First-principles data

Within r2SCAN + harmonic transition-state theory, a-HfO$_2$/a-InGaZn$_4$O$_7$ interface with a nearby oxygen vacancy (6.6 Å into the amorphous InGaZn4O7 from interface 2, total charge +1, reaction: H in the O vacancy → the vacancy + H on a nearby anion) (remark: one path at one site in one model; an end point may not be fully relaxed; the path dips below its start; only H's modes are counted; no tunnelling; not checked against measurements) is found to have a hydrogen/deuterium rate ratio of the forward reaction at 125 °C of 1.9 and a hydrogen/deuterium rate ratio of the forward reaction at 400 °C of 1.6.
Within r2SCAN + harmonic transition-state theory, oxygen atom at a regular site near the amorphous SiO$_2$/amorphous InGaZnO$_4$ interface, structural model 2 (0.5 Å into the amorphous InGaZnO4 from interface 1, total charge +1, reaction: O-H → H on another O, sought towards the channel's middle) (remark: one path at one site in one model; may include a change elsewhere in the stack; only H's modes are counted; no tunnelling; not checked against measurements) is found to have a hydrogen/deuterium rate ratio of the forward reaction at 125 °C of 3.4, a hydrogen/deuterium rate ratio of the forward reaction at 400 °C of 2.2, a hydrogen-to-deuterium isotope effect on the backward reaction rate at 125 °C of 3.8 and a hydrogen-to-deuterium isotope effect on the backward reaction rate at 400 °C of 2.4.
an O vacancy near the interface of SiO2 on the polar faces of 4H-SiC (3.5 Å into the amorphous SiO2 from interface 1, the Si face, (0001), of 4H-SiC against SiO2, total charge 0, reaction: Si-Si + H2 → Si-H + H-Si) was studied in r2SCAN + harmonic transition-state theory (remark: one path at one site in one model; only H's modes are counted; no tunnelling; not checked against measurements), where its hydrogen/deuterium rate ratio of the forward reaction at 125 °C equals 1.6, its hydrogen/deuterium rate ratio of the forward reaction at 400 °C equals 1.8, its hydrogen-to-deuterium isotope effect on the backward reaction rate at 125 °C equals 2.6 and its hydrogen-to-deuterium isotope effect on the backward reaction rate at 400 °C equals 1.9.
trivalent Si center back-bonded to two N atoms and one O atom near the Si(001)/Si$_2$N$_2$O interface (3.4 Å into the amorphous Si2N2O from interface 2, total charge 0, reaction: Si-H → bare Si + H on a nearby anion) was studied in r2SCAN + harmonic transition-state theory (remark: one path at one site in one model; a route with other bond changes is lower; only H's modes are counted; no tunnelling; not checked against measurements), where its hydrogen/deuterium rate ratio of the forward reaction at 125 °C equals 1.3, its hydrogen/deuterium rate ratio of the forward reaction at 400 °C equals 1.3, its hydrogen-to-deuterium isotope effect on the backward reaction rate at 125 °C equals 1.7 and its hydrogen-to-deuterium isotope effect on the backward reaction rate at 400 °C equals 1.5.
a Si dangling bond (backed by three Si) near the interface of SiO2 on Si(001) (model 3) (0.8 Å into the Si from interface 2, total charge -1, reaction: Si-H + H in a bond of the channel → bare Si + H2) was studied in r2SCAN + harmonic transition-state theory (remark: one path at one site in one model; the bonds that change differ from those named; the reactants have a lower arrangement; only H's modes are counted; no tunnelling; the same calculation in HSE06 missed its lab check), where its hydrogen/deuterium rate ratio of the forward reaction at 125 °C equals 3.4 and its hydrogen/deuterium rate ratio of the forward reaction at 400 °C equals 2.1.
regular network Si-O bond near the interface of a-SiO$_2$ with an a-La$_2$O$_3$ overlayer (2.7 Å into the amorphous SiO2 from interface 1, total charge 0, reaction: Si-O + a free H atom → Si• + H-O) was studied in r2SCAN + harmonic transition-state theory (remark: one path at one site in one model; an end point may not be fully relaxed; may include a change elsewhere in the stack; more than one step, with one saddle converged; the path dips below its start; only H's modes are counted, with one too many at the saddle; no tunnelling; not checked against measurements), where its hydrogen/deuterium rate ratio of the forward reaction at 125 °C equals 0.2 and its hydrogen/deuterium rate ratio of the forward reaction at 400 °C equals 0.5.
an interfacial Si dangling bond with two Si and one Ge neighbours at SiO$_2$ on Si$_{0.5}$Ge$_{0.5}$(001) coherently strained to Si (0.8 Å into the Si0.5Ge0.5 from interface 2, total charge 0, reaction: Si• + H2 → Si-H + H) was studied in r2SCAN + harmonic transition-state theory (remark: one path at one site in one model; the released atom ends up bonded, not free; only H's modes are counted; no tunnelling; the same calculation in HSE06 missed its lab check), where its hydrogen/deuterium rate ratio of the forward reaction at 125 °C equals 4.3 and its hydrogen/deuterium rate ratio of the forward reaction at 400 °C equals 2.7.
a-Al$_2$O$_3$/a-InGaZnO$_4$ interface with a nearby oxygen vacancy (0.7 Å into the amorphous InGaZnO4 from interface 2, total charge +2, reaction: H in the O vacancy + H on a nearby anion → the vacancy + H2) was studied in r2SCAN + harmonic transition-state theory (remark: one path at one site in one model; may include a change elsewhere in the stack; only H's modes are counted, with one too many at the saddle; no tunnelling; not checked against measurements), where its hydrogen/deuterium rate ratio of the forward reaction at 125 °C equals 2.2, its hydrogen/deuterium rate ratio of the forward reaction at 400 °C equals 1.4, its hydrogen-to-deuterium isotope effect on the backward reaction rate at 125 °C equals 1.6 and its hydrogen-to-deuterium isotope effect on the backward reaction rate at 400 °C equals 1.4.
Within r2SCAN + harmonic transition-state theory, a regular O atom near the amorphous Al$_2$O$_3$/bixbyite In$_2$O$_3$(001) interface (5.1 Å into the amorphous Al2O3 from interface 2, total charge +1, reaction: O-H → H on another O, sought towards the channel's middle) (remark: one path at one site in one model; the reactants have a lower arrangement; only H's modes are counted; no tunnelling; not checked against measurements) is found to have a hydrogen/deuterium rate ratio of the forward reaction at 125 °C of 3.7 and a hydrogen/deuterium rate ratio of the forward reaction at 400 °C of 2.3.
Within r2SCAN + harmonic transition-state theory, a threefold-coordinated As with a dangling bond, bonded to one As, one Ga and one In, near the interface of Al$_2$O$_3$ on the As-terminated In$_{0.5}$Ga$_{0.5}$As(001) surface (1.3 Å into the In0.5Ga0.5As from interface 1, the upper As-terminated (001) face of In0.5Ga0.5As against Al2O3, total charge 0, reaction: As-H → bare As + H in a nearby bond) (remark: one path at one site in one model; the bonds that change differ from those named; a higher saddle may be missing; only H's modes are counted, with one too many at the saddle; no tunnelling; not checked against measurements) is found to have a hydrogen/deuterium rate ratio of the forward reaction at 125 °C of 1.1, a hydrogen/deuterium rate ratio of the forward reaction at 400 °C of 1.0, a hydrogen-to-deuterium isotope effect on the backward reaction rate at 125 °C of 1.1 and a hydrogen-to-deuterium isotope effect on the backward reaction rate at 400 °C of 1.0.
Within r2SCAN + harmonic transition-state theory, a regular Si-O bond near the interface of HfO2/SiO2 on Si0.75Ge0.25(001) strained to Si (0.5 Å into the amorphous SiO2 from interface 1, the upper (001) face of Si0.75Ge0.25 against SiO2, total charge 0, reaction: Si-O + NH3 → Si-NH2 + H-O) (remark: one path at one site in one model; only H's modes are counted; no tunnelling; not checked against measurements) is found to have a hydrogen/deuterium rate ratio of the forward reaction at 125 °C of 3.5 and a hydrogen/deuterium rate ratio of the forward reaction at 400 °C of 2.3.
Within r2SCAN + harmonic transition-state theory, a-Al$_2$O$_3$/a-InGa$_3$Zn$_2$O$_8$ interface with a nearby oxygen vacancy (0.3 Å into the amorphous InGa3Zn2O8 from interface 1, total charge +2, reaction: H in the O vacancy + H on a nearby anion → the vacancy + H2) (remark: one path at one site in one model; only H's modes are counted; no tunnelling; not checked against measurements) is found to have a hydrogen/deuterium rate ratio of the forward reaction at 125 °C of 4.6, a hydrogen/deuterium rate ratio of the forward reaction at 400 °C of 2.7, a hydrogen-to-deuterium isotope effect on the backward reaction rate at 125 °C of 2.3 and a hydrogen-to-deuterium isotope effect on the backward reaction rate at 400 °C of 2.1.
an Ga3≡N• dangling bond near the SiO$_2$/polar GaN interfaces (1.0 Å into the GaN from interface 2, the N face, (000-1), of GaN against SiO2, total charge 0, reaction: N• + H2 → N-H + H) was studied in r2SCAN + harmonic transition-state theory (remark: one path at one site in one model; the reactants have a lower arrangement; only H's modes are counted; no tunnelling; not checked against measurements), where its hydrogen/deuterium rate ratio of the forward reaction at 125 °C equals 3.0 and its hydrogen/deuterium rate ratio of the forward reaction at 400 °C equals 2.3.
a Ge dangling bond (backed by three Ge) near the interface of SiO2 on Ge(001) (0.7 Å into the Ge from interface 1, total charge 0, reaction: Ge• + H2 → Ge-H + H) was studied in r2SCAN + harmonic transition-state theory (remark: one path at one site in one model; only H's modes are counted; no tunnelling; not checked against measurements), where its hydrogen/deuterium rate ratio of the forward reaction at 125 °C equals 4.5 and its hydrogen/deuterium rate ratio of the forward reaction at 400 °C equals 2.8.
Within r2SCAN + harmonic transition-state theory, a Si dangling bond (backed by two Si and one Ge, a model of the Pb1 centre) near the interface of SiO$_2$/Si$_{0.75}$Ge$_{0.25}$(001) strained to Si (1.0 Å into the Si0.75Ge0.25 from interface 1, total charge 0, reaction: Si-H → bare Si + H in a nearby bond) (remark: one path at one site in one model; only H's modes are counted; no tunnelling; the same calculation in HSE06 missed its lab check) is found to have a hydrogen/deuterium rate ratio of the forward reaction at 125 °C of 1.9, a hydrogen/deuterium rate ratio of the forward reaction at 400 °C of 1.6, a hydrogen-to-deuterium isotope effect on the backward reaction rate at 125 °C of 1.8 and a hydrogen-to-deuterium isotope effect on the backward reaction rate at 400 °C of 1.6.
Within r2SCAN + harmonic transition-state theory, an unsaturated bond on a Ga atom bonded to three N atoms, close to the interface of Si$_3$N$_4$ on the polar faces of GaN (0.6 Å into the GaN from interface 1, the Ga face, (0001), of GaN against Si3N4, total charge 0, reaction: Ga-H → bare Ga + H on a nearby anion) (remark: one path at one site in one model; a route with other bond changes is lower; only H's modes are counted; no tunnelling; not checked against measurements) is found to have a hydrogen/deuterium rate ratio of the forward reaction at 125 °C of 1.7, a hydrogen/deuterium rate ratio of the forward reaction at 400 °C of 1.5, a hydrogen-to-deuterium isotope effect on the backward reaction rate at 125 °C of 4.7 and a hydrogen-to-deuterium isotope effect on the backward reaction rate at 400 °C of 2.6.
Within r2SCAN + harmonic transition-state theory, a-HfO$_2$/a-In$_3$GaZn$_2$O$_8$ interface with a nearby oxygen vacancy (0.0 Å into the amorphous HfO2 from interface 2, total charge +2, reaction: H in the O vacancy + H on a nearby anion → the vacancy + H2) (remark: one path at one site in one model; the reactants have a lower arrangement; only H's modes are counted; no tunnelling; not checked against measurements) is found to have a hydrogen/deuterium rate ratio of the forward reaction at 125 °C of 2.6 and a hydrogen/deuterium rate ratio of the forward reaction at 400 °C of 2.0.
Within r2SCAN + harmonic transition-state theory, a-Al$_2$O$_3$/a-InGaZn$_4$O$_7$ interface with a nearby oxygen vacancy (5.1 Å into the amorphous Al2O3 from interface 2, total charge +2, reaction: H in the O vacancy + H on a nearby anion → the vacancy + H2) (remark: one path at one site in one model; may include a change elsewhere in the stack; only H's modes are counted; no tunnelling; not checked against measurements) is found to have a hydrogen/deuterium rate ratio of the forward reaction at 125 °C of 3.2, a hydrogen/deuterium rate ratio of the forward reaction at 400 °C of 2.1, a hydrogen-to-deuterium isotope effect on the backward reaction rate at 125 °C of 1.8 and a hydrogen-to-deuterium isotope effect on the backward reaction rate at 400 °C of 1.8.
a Si dangling bond (backed by two Si and one O) near the interface of HfO2/SiO2 on Si(001) (0.6 Å into the Si from interface 1, the upper (001) face of Si against SiO2, total charge 0, reaction: Si-H + HCl → Si-Cl + H2) was studied in r2SCAN + harmonic transition-state theory (remark: one path at one site in one model; only H's modes are counted, with one too many at the saddle; no tunnelling; not checked against measurements), where its hydrogen/deuterium rate ratio of the forward reaction at 125 °C equals 0.8 and its hydrogen/deuterium rate ratio of the forward reaction at 400 °C equals 0.9.
Within r2SCAN + harmonic transition-state theory, an O vacancy near the interface of amorphous Al2O3 on amorphous In3GaZn2O8 (5.1 Å into the amorphous Al2O3 from interface 2, total charge +2, reaction: H in the O vacancy + H on a nearby anion → the vacancy + H2) (remark: one path at one site in one model; the H2 is bound to the site; an end point may not be fully relaxed; only H's modes are counted; no tunnelling; not checked against measurements) is found to have a hydrogen/deuterium rate ratio of the forward reaction at 125 °C of 3.0 and a hydrogen/deuterium rate ratio of the forward reaction at 400 °C of 2.1.
A Si dangling bond (backed by three Si, a centre of the Pb family) near the interface of Si(001)/Si$_4$O$_5$N$_2$ system (0.9 Å into the Si from interface 1, total charge +1, reaction: Si-H + H on an anion → bare Si + H2) was studied in r2SCAN + harmonic transition-state theory (remark: one path at one site in one model; the H2 is bound to the site; only H's modes are counted; no tunnelling; the same calculation in HSE06 missed its lab check), where its hydrogen/deuterium rate ratio of the forward reaction at 125 °C equals 4.3, its hydrogen/deuterium rate ratio of the forward reaction at 400 °C equals 2.5, its hydrogen-to-deuterium isotope effect on the backward reaction rate at 125 °C equals 1.7 and its hydrogen-to-deuterium isotope effect on the backward reaction rate at 400 °C equals 1.7.